Calculated properties

formula; theory; remark; result
single Cu adatom on Co(0001) with Sn in a quarter of its top layer; transition-state theory on r²SCAN+rVV10 with RPBE's prefactor; "not checked against measurements; the added element's arrangement is assumed"; "single-path hopping rate in the most favorable direction at 25 °C 1.7e+06 s⁻¹; single-path hopping rate in the most favorable direction at 100 °C 2.9e+07 s⁻¹; single-path hopping rate in the most favorable direction at 250 °C 7.1e+08 s⁻¹; single-path hopping rate in the most favorable direction at 400 °C 4.2e+09 s⁻¹"
single Mo adatom on W(110) with Ga in a quarter of its top layer; transition-state theory on PBEsol with r²SCAN+rVV10's prefactor; "not checked against measurements; the added element's arrangement is assumed"; "single-path hopping rate in the most favorable direction at 25 °C 5.8e-13 s⁻¹; single-path hopping rate in the most favorable direction at 100 °C 5e-08 s⁻¹; single-path hopping rate in the most favorable direction at 250 °C 0.021 s⁻¹; single-path hopping rate in the most favorable direction at 400 °C 28 s⁻¹"
single Pb adatom on monolayer MoS2; transition-state theory on rev-vdW-DF2; "the same calculation in r2SCAN+rVV10 missed its lab check on barriers; the prefactor is assumed, and may be tenfold off; only a scale, as the barrier is under 3 kT"; "single-path hopping rate in the most favorable direction at 250 °C 6.5e+11 s⁻¹; single-path hopping rate in the most favorable direction at 400 °C 1.6e+12 s⁻¹"
H adatom on Ni(111); transition-state theory on r²SCAN+rVV10 with RPBE's prefactor; "this method missed its lab check on barriers; only a scale, as the barrier is under 3 kT"; single-path hopping rate in the most favorable direction at 400 °C 1.2e+12 s⁻¹
F adatom on Cu(110); transition-state theory on PBEsol with r²SCAN+rVV10's prefactor; the same calculation in r2SCAN+rVV10 missed its lab check on barriers; "single-path hopping rate in the most favorable direction at 25 °C 2.2e+06 s⁻¹; single-path hopping rate in the most favorable direction at 100 °C 4.3e+07 s⁻¹; single-path hopping rate in the most favorable direction at 250 °C 1.3e+09 s⁻¹; single-path hopping rate in the most favorable direction at 400 °C 8.7e+09 s⁻¹"
fluorine adatom on graphene; transition-state theory on PBEsol with r²SCAN+rVV10's prefactor; the same calculation in r2SCAN+rVV10 missed its lab check on barriers; "single-path hopping rate in the most favorable direction at 25 °C 1e+07 s⁻¹; single-path hopping rate in the most favorable direction at 100 °C 2.2e+08 s⁻¹; single-path hopping rate in the most favorable direction at 250 °C 7.4e+09 s⁻¹; single-path hopping rate in the most favorable direction at 400 °C 5.2e+10 s⁻¹"
Ni adatom on Ir(111); transition-state theory on RPBE with r²SCAN+rVV10's prefactor; "the same calculation in r2SCAN+rVV10 missed its lab check on barriers; functionals disagree on its spin"; "single-path hopping rate in the most favorable direction at 25 °C 1.3e+09 s⁻¹; single-path hopping rate in the most favorable direction at 100 °C 6.3e+09 s⁻¹; single-path hopping rate in the most favorable direction at 250 °C 3.7e+10 s⁻¹; single-path hopping rate in the most favorable direction at 400 °C 9.7e+10 s⁻¹"
Al adatom on Mo(100); transition-state theory on r²SCAN+rVV10 with PBEsol's prefactor; "this method missed its lab check on barriers; the slab's magnetism may be an artefact"; "single-path hopping rate in the most favorable direction at 25 °C 1.5e-11 s⁻¹; single-path hopping rate in the most favorable direction at 100 °C 8.4e-07 s⁻¹; single-path hopping rate in the most favorable direction at 250 °C 0.22 s⁻¹; single-path hopping rate in the most favorable direction at 400 °C 220 s⁻¹"
Ru self-adatom on Ru(0001) with 25 at.% Ga in the outermost layer; transition-state theory on r²SCAN+rVV10 with PBEsol's prefactor; "not checked against measurements; functionals disagree on its spin; the slab's magnetism may be an artefact; the added element's arrangement is assumed"; "single-path hopping rate in the most favorable direction at 25 °C 2700 s⁻¹; single-path hopping rate in the most favorable direction at 100 °C 180000 s⁻¹; single-path hopping rate in the most favorable direction at 250 °C 2.2e+07 s⁻¹; single-path hopping rate in the most favorable direction at 400 °C 3.1e+08 s⁻¹"
single Mo adatom on one pseudomorphic layer of Co grown on Rh(111); transition-state theory on r²SCAN+rVV10 with PBEsol's prefactor; "not checked against measurements; a lower route may have been missed; the adatom is metastable, as it's lower once it enters or rearranges the surface; it's partly embedded in the top layer; the added element's arrangement is assumed"; "single-path hopping rate in the most favorable direction at 25 °C 0.36 s⁻¹; single-path hopping rate in the most favorable direction at 100 °C 150 s⁻¹; single-path hopping rate in the most favorable direction at 250 °C 140000 s⁻¹; single-path hopping rate in the most favorable direction at 400 °C 6.1e+06 s⁻¹"
Ru adatom on Pt(111); transition-state theory on PBEsol with r²SCAN+rVV10's prefactor; the same calculation in r2SCAN+rVV10 missed its lab check on barriers; "single-path hopping rate in the most favorable direction at 25 °C 8.2e+07 s⁻¹; single-path hopping rate in the most favorable direction at 100 °C 6.7e+08 s⁻¹; single-path hopping rate in the most favorable direction at 250 °C 7.3e+09 s⁻¹; single-path hopping rate in the most favorable direction at 400 °C 2.8e+10 s⁻¹"
Ni adatom on Ag(111); transition-state theory on RPBE with r²SCAN+rVV10's prefactor; "the same calculation in r2SCAN+rVV10 missed its lab check on barriers; only a scale, as the barrier is under 3 kT"; "single-path hopping rate in the most favorable direction at 25 °C 2.7e+11 s⁻¹; single-path hopping rate in the most favorable direction at 100 °C 4e+11 s⁻¹; single-path hopping rate in the most favorable direction at 250 °C 6.4e+11 s⁻¹; single-path hopping rate in the most favorable direction at 400 °C 8.4e+11 s⁻¹"
isolated Cu adatom on Ta(110) under 1.5% biaxial tensile strain; transition-state theory on PBEsol with r²SCAN+rVV10's prefactor; not checked against measurements; "single-path hopping rate in the most favorable direction at 25 °C 1.3e+06 s⁻¹; single-path hopping rate in the most favorable direction at 100 °C 2e+07 s⁻¹; single-path hopping rate in the most favorable direction at 250 °C 4.6e+08 s⁻¹; single-path hopping rate in the most favorable direction at 400 °C 2.6e+09 s⁻¹"
lone Au adatom on TiN(111) with O filling all the sites that the next N layer would occupy; transition-state theory on r²SCAN+rVV10; "this method missed its lab check on barriers; the adatom is metastable, as it's lower once it enters or rearranges the surface; an idealized termination; the prefactor is assumed, and may be tenfold off"; single-path hopping rate in the most favorable direction at 25 °C 2.8e+11 s⁻¹
isolated Pd adatom on H-covered Si(111) (H bound 1:1 to the top-layer Si atoms); transition-state theory on rev-vdW-DF2 with r²SCAN+rVV10's prefactor; "the same calculation in r2SCAN+rVV10 missed its lab check on barriers; it lies within the top layers, so is no ordinary adatom"; "single-path hopping rate in the most favorable direction at 25 °C 1.4e+06 s⁻¹; single-path hopping rate in the most favorable direction at 100 °C 2.7e+07 s⁻¹; single-path hopping rate in the most favorable direction at 250 °C 8.2e+08 s⁻¹; single-path hopping rate in the most favorable direction at 400 °C 5.4e+09 s⁻¹"